DFT results

* KAg3CdC6N6 (P312): AK13 theoretical width of the largest electronic gap close to E_F 3.231 eV, theoretical gap between the highest occupied and lowest unoccupied levels 3.231 eV
* Cu2CdO4 (I41/a): GGA-PBEsol theoretical width of the largest electronic gap close to E_F 0.346 eV, theoretical gap between the highest occupied and lowest unoccupied levels 0.346 eV
* hexagonal SrTa4O11 (P6322), Ge substitutional on O (Ge_O) (site 3 of 3), 1 in 22: r2SCANh theoretical width of the largest electronic gap close to E_F 2.671 eV, theoretical gap between the highest occupied and lowest unoccupied levels 1.377 eV
* chalcopyrite CuAlS2, Pb substitutional on Al (Pb_Al), 1 in 8: HSE06 theoretical width of the largest electronic gap close to E_F 1.952 eV, theoretical gap between the highest occupied and lowest unoccupied levels 0.000 eV; vs expt.: undoped CuAlS2 (I-42d): band gap = 3.45 eV